Simulation summary

Q: What does LDA give for VCr4Mo2 in R-3m?
A: The average DOS within approximately ±0.2 eV of the Fermi level is 0.616 states/eV per atom.

Task: estimate the AM05 result for Ag5CoSn2 in R3m, #160.
Answer: average DOS within approximately ±0.2 eV of the Fermi level 0.494 states/eV per atom, spin polarisation of the electronic states near the Fermi level -27.58 % and largest atomic spin magnetic moment 0.924 Bohr magnetons

Q: What does PBEsol give for NbCo3Ge2 in P4/mmm, #123?
A: The average DOS within approximately ±0.2 eV of the Fermi level is 0.741 states/eV per atom, the spin polarisation of the electronic states near the Fermi level is 4.29 % and the largest atomic spin magnetic moment is 0.434 Bohr magnetons.

Q: What does HSE06 give for A15 V3Sn ((111) in-plane biaxial strain of -1%)?
A: The average DOS within approximately ±0.2 eV of the Fermi level is 0.811 states/eV per atom, the elastic strain energy is 0.276 meV per atom and the mean biaxial stress (tension positive) is -0.776 GPa.

Task: estimate the MN15-L result for HfPdNi2Si4 in Pm, #6.
Answer: average DOS within approximately ±0.2 eV of the Fermi level 0.417 states/eV per atom

Task: estimate the v2-sregTM result for TaAu2 in Cmmm, #65.
Answer: average DOS within approximately ±0.2 eV of the Fermi level 1.001 states/eV per atom

Q: What does LDA (VWN) give for Au4CuIn in F-43m, #216?
A: The average DOS within approximately ±0.2 eV of the Fermi level is 0.386 states/eV per atom.

Task: estimate the r2SCAN result for IrSn8 in P-62m, #189.
Answer: average DOS within approximately ±0.2 eV of the Fermi level 0.468 states/eV per atom